First-principles data

| Formula | Case | Theory | Remark | Log10 of the uptake rate on WC(0001) over that on HfO2 (250 °C) | Log10 of the uptake rate on WC(0001) over that on HfO2 (400 °C) | Log10 of the uptake rate on WC(0001) over that on HfO2 (550 °C) |
|---|---|---|---|---|---|---|
| bare WC(0001), ending in W versus amorphous HfO2 with 6.7 OH per nm² | initial uptake of MoO2Cl2 with no inhibitor, precursor pressure at the surface 10 Pa | transition-state theory on rev-vdW-DF2//r2SCAN+rVV10 (no better than guessing on published processes) | this method missed its lab check on sticking probabilities; first steps on ideal surfaces, not a film's selectivity; one patch of a glass that a learned potential made; this approach missed its lab check on selectivity; uptake on WC(0001) may be too high | 0.0 | 0.1 | 0.4 |